At the DFT-r2SCAN level, 2D SnSe (monolayer, SnS prototype) (at +2% strain along the armchair axis with the other axis held, in a form with the polar displacement turned along the zigzag axis, on the polar form's lattice) (remark: not checked against measurements) shows an energy relative to the polar form of 199.25 meV per 4-atom cell.
At the HSE06 on r²SCAN+rVV10 geometries level, an SnS-type monolayer of SnS (at -2% strain along the zigzag axis with the other axis held, in a form with no polar shift, on the polar form's lattice) (remark: not checked against measurements) shows an energy relative to the polar form of 115.85 meV per 4-atom cell.